Simulation summary

B4PAs2Sb in R3m, neutral antimony-on-phosphorus antisite (Sb_P), 32-atom simulation cell, with respect to the elemental phases by PBEsol → energy of formation 1.56 eV
GaAl4P4As in Cm, (010) facet, 5.8 Å thick layer by PBEsol+D3 (remark: doubtful: it includes the strain energy of another functional's geometry) → γ_surf 1.14 J m-2
PuPd2Si2 in Fmmm, neutral Si vacancy, 30-atom cell by PBEsol → average nearest-neighbor outward relaxation at the defect site -0.040 Å, maximum host-atom displacement 0.086 Å
barium iron tantalate (Ba2FeTaO6) in P4/mmm, neutral barium self-interstitial (Ba_i), periodic cell with 30 atoms by HSEsol (remark: not the ground state) → total spin magnetic moment of the cell 13.67 μB, largest atomic spin magnetic moment 4.000 μB
TiIrGe in P-6m2, (11-20) facet, 6.4 Å thick layer by r²SCAN → average DOS within approximately ±0.2 eV of the Fermi level 0.757 states/eV per atom
Ruddlesden-Popper Sr2TiO4 in I4/mmm, (001) surface, 18.8 Å film by rigid-ion Morse (force field) → γ_surf 0.68 J m-2
Pb2SnSTe2 in P3m1, (11-20) facet, 8.8 Å thick layer by r2SCAN+rVV10+SOC → γ_surf 0.34 J m-2
Mg3Ga in P-6m2, (11-20) surface, 6.4 Å film by HISS (remark: doubtful: it includes the strain energy of another functional's geometry) → γ_surf 0.70 J m-2
Ag5Al3 in C2/m, (100) facet, 4.6 Å thick layer by PBEsol → vacuum work function 4.32 eV
ZrOsAs in P31m by HSE06 → average DOS within approximately ±0.4 eV of the Fermi level 0.393 states/eV per atom
Ti2Ru in Cmcm, (010) facet, 13.2 Å thick layer by PET-OMAD-S (machine-learned potential) → γ_surf 2.34 J m-2
MgAg2Sn in P4/mmm, lead dopant on a tin site (Pb_Sn), sublattice concentration 1/8 by TM (remark: doubtful: it includes the strain energy of another functional's geometry) → substitution energy E_sub 0.57 eV